formula; space group; case; method; computed VBM–CBM gap [eV]
CaGeSeO6(11-20); P312; 4.9 Å film; HISS+SOC; 5.56